First-principles data

| Crystal | Space group | Case | Theory | Remark | Result |
|---|---|---|---|---|---|
| zinc-blende ZnS(110) slab bearing two intact H2S, one SH and one H for every three surface Zn atoms | - | band of the Mo-Cl stretch of Cl bonded to Mo (mixed with the skeletal bend at Mo bonded to Cl, two O and S; one mode per cell) at the reacting site after the step S-H* + MoO2Cl2 → S-MoO2Cl* + HCl, 1.2 nm² per periodic cell | PBEsol | the product may have lower forms | harmonic vibrational wavenumber ν̃ 429 cm⁻¹ |
| gas-phase abstraction Ni(N,N,N',N'-tetramethylethylenediamine)Cl2 + NH2 → Ni(CH3N(CH3)CH2CHN(CH3)CH3)Cl2 + NH3 | - | tmeda: tetramethylethylenediamine | ωB97M-V//ωB97X-D3(BJ) | this method missed its lab check on transition metals' reaction enthalpies; spin-contaminated | molar reaction enthalpy Δ_rH at T = 298 K -72.0 kJ/mol; reaction Gibbs free energy (T = 100 °C, p = 1 bar) -77.6 kJ/mol; reaction Gibbs free energy (T = 200 °C, p = 1 bar) -78.7 kJ/mol; reaction Gibbs free energy (T = 300 °C, p = 1 bar) -79.7 kJ/mol; reaction Gibbs free energy (T = 400 °C, p = 1 bar) -80.6 kJ/mol |
| 0°-aligned GaS bilayer with one layer shifting laterally from AbbA BccB to AbbA CaaC registry | - | under a normal load of 1 GPa, stacking sequence read from the bottom, uppercase = anion | LDA | the same calculation in r2SCAN+rVV10 missed its lab check | shear DW width (FK model) 3.38 nm |
| O-O-bond-conserving cleavage of the Si-N bond of Si(NHSiH3)2(OH)-NHSiH3 by anionic HO2⁻ in water (cluster model of silicon nitride) | - | 3 additional explicit water molecules, 1 M etchant, associative mechanism | PBE0-D3(BJ)/SMD//B3LYP-D4 | this method missed its lab check | relative Gibbs energy of the pre-reactive complex (25 °C, separated reactants as zero) -11.7 kJ/mol; G(TS1) − G(separated reactants) for Si–O formation at 25 °C 38.0 kJ/mol; relative free energy ΔG of the adduct IM1 at 25 °C (separated reactants taken as zero) 26.6 kJ/mol; ΔG‡(TS2, H transfer) measured from the separated reactants at 25 °C 46.3 kJ/mol; Gibbs free energy of the second intermediate (adduct) relative to the separated reactants at 25 °C 38.7 kJ/mol; relative Gibbs energy of intermediate 3 (adduct, 25 °C, separated reactants = 0) 36.5 kJ/mol |
| HfZrO4 | Pc | Sr on Hf's site next to a vacancy of O, polar orthorhombic phase, Hf and Zr in alternate (001) planes, charge +1, spin 1/2, on the O site with 2 Hf and 1 Zr at a mean 2.11 Å, about C1 symmetry, nucleus: Zr with 7 O at 2.06 to 2.29 Å, 2.09 Å from the atom with the most spin | r2SCAN on HSE06 geometries | this charge is never the stable one; the isotropic part is numerically unsure by about 3 MHz; the isotropic part lacks core polarization; in a test radical the isotropic part was over 25% off the all-electron value | isotropic hyperfine parameter a for zirconium-91 11.5 MHz |
| 5-fold site on the GaF3(01-12) surface | - | reaction GaBr* + F* + HBr(g) → GaBr2* + HF(g) at a top Ga atom (originally bonded to 5 F), 2.01 nm² slab cell | rev-vdW-DF2//r2SCAN+rVV10 | not checked against measurements; a state may be metastable | reaction energy for uptake of the ligand 0.14 eV |
| diamond cubic silicon | Fd-3m, cubic | In_{Si}–Ni_{i} pair, charge 0, spin 1/2, about Cs symmetry, nucleus: Si with 4 Si at 2.36 Å, 5.89 Å from the atom with the most spin, mean of 2 alike | DD-PBE0 on HSE06 geometries | the isotropic part lacks core polarization | isotropic hyperfine interaction with the ²⁹Si nucleus -14.8 MHz; ²⁹Si anisotropic hyperfine parameter b (with A∥ = a + 2b) -2.91 MHz |
| cyclo[C(CH3)N(CH3)SiH2N(CH3)]* → cyclo[C(CH3)N(CH3)SiHN(CH3)]* + H* on the Ni/Si-terminated NiSi(010) surface (axes b < a < c) | - | - | harmonic transition-state theory on optB88-vdW//rev-vdW-DF2 | the same calculation in rev-vdW-DF2 missed its lab check on barriers | log10 of the forward rate coefficient in s⁻¹ at 200 °C 10.3; log10 of the forward rate coefficient in s⁻¹ at 300 °C 10.8; log10 of the forward rate coefficient in s⁻¹ at 400 °C 11.2; log10 of the reverse rate coefficient in s⁻¹ per surface site at 300 °C, for unit coverages of the reacting species 8.2 |